Calculated properties

| crystal | symmetry | expt. | theory | formation energy [eV/atom] |
|---|---|---|---|---|
| β-PbO | Pbcm | formation enthalpy -217.3 kJ/mol (massicot (yellow), 298.15 K) | rVV10 | -1.23 |